First-principles data

Formula; Space group; Functional; n_o(589 nm); Refractive index along the c axis at 589 nm
FeGaH6Na; P312, no. 149; r2SCAN shifted to the HSE06 gap; 2.15; 1.83